DFT results

At the r²SCAN + dilute-defect thermodynamics level, Ru2Si (Pnma) (off-stoichiometric, +0.2 at.% Si) (remark: this method missed its lab check on diffusion in compounds) shows an effective diffusion activation energy, Ru vacancy mechanism, c direction, 300 °C, including vacancy formation and migration of 2.88 eV, an effective diffusion activation energy, Si vacancy mechanism, c direction, 300 °C, including vacancy formation and migration of 5.82 eV and an effective diffusion activation energy, interstitial Ru, c direction, 300 °C, including formation and migration contributions of 4.92 eV.